First-principles data

Crystal; System; Method; Remark; Lower-limit uptake-rate ratio of hydrogen-passivated silicon to SiO₂ at 150 °C (log10 scale); Lower-limit uptake-rate ratio of hydrogen-passivated silicon to SiO₂ at 250 °C (log10 scale); Lower-limit uptake-rate ratio of hydrogen-passivated silicon to SiO₂ at 350 °C (log10 scale); Upper bound on log₁₀[r_uptake(H-terminated Si)/r_uptake(SiO₂)] at T = 150 °C; Upper bound on log₁₀[r_uptake(H-terminated Si)/r_uptake(SiO₂)] at T = 250 °C; Upper bound on log₁₀[r_uptake(H-terminated Si)/r_uptake(SiO₂)] at T = 350 °C
Si(100)-(2×1) surface with two H per dimer (one on each atom) versus an amorphous SiO₂ surface with 4.1 OH sites per nm²; initial uptake of (cyclopentadienyl)trimethoxohafnium with no inhibitor, precursor pressure of 10 Pa; transition-state theory on optB88-vdW//r2SCAN+rVV10 (no better than guessing on published processes); "r2SCAN+rVV10 missed its lab check on sticking probabilities; first steps on ideal surfaces, not a film's selectivity; one patch of a glass that a learned potential made; the limits are for a further step that takes 1 s or no time; the slab has a lower form; this approach missed its lab check on selectivity"; -15.2; -13.8; -12.8; -8.5; -8.4; -8.3